[r2SCAN with HSE06 band edges] AsBBa3O3 [P6_3/mmc], As vacancy defect (VAs) (remark: further charges may be stable): (2+/1+) defect level above the top of the valence band = 0.85 eV, (2+/1+) defect level below the bottom of the conduction band = 1.45 eV, (1+/0) defect level above the top of the valence band = 2.23 eV, donor ionization energy (1+/0) = 0.06 eV
[r2SCAN with HSE06 band edges] Ag2Al2S3Te [C2], S vacancy defect (VS), 4c site (0.25, 0.29, 0.7): (2+/0) defect level above the top of the valence band = 0.82 eV, (2+/0) defect level below the bottom of the conduction band = 1.78 eV, acceptor ionization energy (0/1-) = 2.29 eV, (0/1-) defect level below the bottom of the conduction band = 0.30 eV